DFT results

Within GFN1-xTB (tight binding), Ga₅P₃As₂ (space group R3m, No. 160) is found to have a lowest ω_opt(Γ) (< 0 if imaginary) of 42.20 cm^-1.